Computed values

formula; system; method; remark; ΔE_rxn (electronic) [eV]; free energy of reaction, ΔGr, at 200 °C and a partial pressure of 1 bar for each gas [eV]; free energy of reaction, ΔGr, at 300 °C and a partial pressure of 1 bar for each gas [eV]; free energy of reaction, ΔGr, at 400 °C and a partial pressure of 1 bar for each gas [eV]
gas-to-solid reaction forming one NiSi(s) from Ni(PF₃)₄(g) and 1/2 Si₂H₆(g), with 4 PF₃(g) and 3/2 H₂(g) as by-products; -; r2SCAN+rVV10//rev-vdW-DF2; this method missed its lab check, putting depositions too far uphill; 1.44; -1.57; -2.12; -2.67
reaction 2 Al(C2H5)3(g) + 1/2 [NiCl2]2(g) → Ni(s) + 2 Al(C2H5)2Cl(g) + C2H4(g) + C2H6(g); -; RPBE//rev-vdW-DF2; this method missed its lab check, putting depositions too far uphill; -3.02; -3.86; -4.02; -4.18
the reaction Rh(CH2CHCH2)(CO)2(g) + 1/2 H2(g) → Rh(s) + CH3CHCH2(g) + 2 CO(g); -; r2SCAN+rVV10//rev-vdW-DF2; this method missed its lab check, putting depositions too far uphill; 0.69; -0.37; -0.59; -0.81
reaction 2 Ru(CO)5(g) + 3/2 Si2H6(g) → Ru2Si3(s) + 10 CO(g) + 9/2 H2(g); -; r2SCAN+rVV10//rev-vdW-DF2; this method missed its lab check, putting depositions too far uphill; 3.39; -3.91; -5.29; -6.66
reaction MoO2Br2(g) + 5/2 Si2H6(g) → MoSi2(s) + SiBr2(g) + 2 SiO(g) + 15/2 H2(g); -; rev-vdW-DF2; this method missed its lab check, putting depositions too far uphill; 0.94; -3.21; -4.00; -4.78
reaction MoH2Cp2(g) → Mo(s) + 5 C2H2(g) + H2(g); -; r2SCAN+rVV10//rev-vdW-DF2; this method missed its lab check, putting depositions too far uphill; 11.37; 6.93; 6.11; 5.27
the reaction 5/16 Mo3Si(s) + SiHCl3(g) → 3/16 Mo5Si3(s) + 3/4 SiCl4(g) + 1/2 H2(g); -; rev-vdW-DF2; not checked against measurements; -0.18; -0.26; -0.27; -0.28
the reaction CoCp(CO)2(g) + 2 Al(CH3)2Cl(g) + 3 H2(g) → CoAl(s) + Al(CH3)Cl2(g) + CH3CHCH2(g) + C2H4(g) + 2 CO(g) + 2 CH3(g) + CH4(g); -; rev-vdW-DF2; this method missed its lab check, putting depositions too far uphill; 2.82; 1.52; 1.20; 0.91
the reaction 5/2 AlH3(N(CH3)3)(g) + 1/2 [RuF5]2(g) → Ru(s) + 5/2 AlHF2(g) + 5/2 N(CH3)3(g) + 5/2 H2(g); -; r2SCAN+rVV10//rev-vdW-DF2; this method missed its lab check, putting depositions too far uphill; -8.31; -11.59; -12.22; -12.84
reaction Rh(EtCp)(chd)(g) → Rh(s) + 35/4 C(s) + 17/4 CH4(g); chd: 1,3-cyclohexadiene; optB88-vdW//rev-vdW-DF2; this method missed its lab check, putting depositions too far uphill; -5.29; -7.44; -7.83; -8.21
net deposition reaction TiCl₄ (g) + 3 SiH₂Cl₂ (g) -> TiSi (s) + 2 SiCl₂ (g) + 6 HCl (g); -; RPBE//rev-vdW-DF2; this method missed its lab check, putting depositions too far uphill; 7.29; 4.56; 4.03; 3.50
reaction WCl6(g) + 5 SiH3CH3(g) → WSi2(s) + 3 SiCl2(g) + 15/2 H2(g) + 5 CH3(g); -; RPBE//rev-vdW-DF2; this method missed its lab check, putting depositions too far uphill; 9.82; 2.80; 1.54; 0.26
the reaction 3 [Al(N(CH3)2)3]2(g) + Ru(CO)5(g) → RuAl6(s) + 9 HN(CH3)2(g) + 9 CH3NCH2(g) + 5 CO(g); -; r2SCAN+rVV10//rev-vdW-DF2; this method missed its lab check, putting depositions too far uphill; 23.69; 7.42; 4.31; 1.23
the reaction Ir(MeCp)(cod)(g) → Ir(s) + 37/4 C(s) + 19/4 CH4(g); cod: 1,5-cyclooctadiene; optB88-vdW//rev-vdW-DF2; this method missed its lab check, putting depositions too far uphill; -5.87; -8.53; -9.03; -9.50
reaction Co(Me-amd)2(g) + 2 SiH4(g) → CoSi2(s) + 2 CH3NC(CH3)NCH2(g) + 5 H2(g); Me-amd: N,N'-dimethylacetamidinate; optB88-vdW//rev-vdW-DF2; this method missed its lab check, putting depositions too far uphill; 0.22; -2.36; -2.80; -3.26
reaction Rh(acac)(CO)2(g) + Al(C2H5)3(g) → RhAl(s) + CH3CCC(CH3)O(g) + CH3CHO(g) + 2 C2H4(g) + 2 CO(g) + 2 H2(g); acac: acetylacetonate; optB88-vdW//rev-vdW-DF2; this method missed its lab check, putting depositions too far uphill; 4.02; -0.75; -1.60; -2.44
the reaction Ru(chd)(CO)3(g) + SiH3CH3(g) → RuSi(s) + chd(g) + 1/6 C6H6(g) + 3 CO(g) + 5/2 H2(g); chd: 1,3-cyclohexadiene; r2SCAN+rVV10//rev-vdW-DF2; this method missed its lab check, putting depositions too far uphill; 2.47; -0.82; -1.42; -2.01
the reaction 2 PtCl2(CO)2(g) + 8 SiHCl3(g) → Pt2Si(s) + 7 SiCl4(g) + 4 CO(g) + 4 H2(g); -; optB88-vdW//rev-vdW-DF2; this method missed its lab check, putting depositions too far uphill; -2.62; -5.26; -5.73; -6.20
the reaction Ni(dmap)2(g) + Si2H6(g) → NiSi2(s) + CH3N(CH3)CH2C(CH3)O(g) + CH3CHCH2(g) + CH3NCH2(g) + 3 H2(g) + H2O(g); dmap: 1-dimethylamino-2-propoxide; RPBE//rev-vdW-DF2; this method missed its lab check, putting depositions too far uphill; -0.93; -5.08; -5.85; -6.63
reaction RuCp2(g) + 1/2 [Al(N(CH3)2)3]2(g) → RuAl(s) + 2 CpH(g) + 3 CH3NCH2(g) + 1/2 H2(g); -; r2SCAN+rVV10//rev-vdW-DF2; this method missed its lab check, putting depositions too far uphill; 4.57; 0.84; 0.16; -0.52
reaction 4/3 RuAl(s) + RuCl4(g) → 4/3 AlCl3(s) + 7/3 Ru(s); -; optB88-vdW//rev-vdW-DF2; this method missed its lab check, putting depositions too far uphill; -6.16; -4.99; -4.76; -4.54
reaction of gaseous NbI₅ with 13/2 SiH₃Cl(g) to give solid NbSi₂, 5/4 SiI₄(g), 13/4 SiH₂Cl₂(g) and 13/2 H₂(g); -; rev-vdW-DF2; this method missed its lab check, putting depositions too far uphill; -2.33; -4.03; -4.35; -4.67
reaction Ti(CH3)Cl3(g) + 3 Al(CH3)3(g) → Al3Ti(s) + 7/2 C2H6(g) + 3 CH3Cl(g); -; optB88-vdW//rev-vdW-DF2; this method missed its lab check, putting depositions too far uphill; 1.06; 1.06; 0.99; 0.94
reaction Cu(P(CH3)3)(acac)(g) + 3 Al(C2H5)3(g) → CuAl2(s) + Al(C2H5)2(acac)(g) + P(CH3)3(g) + 7 C2H4(g) + 7/2 H2(g); acac: acetylacetonate; r2SCAN+rVV10//rev-vdW-DF2; this method missed its lab check, putting depositions too far uphill; 3.94; -2.08; -3.13; -4.16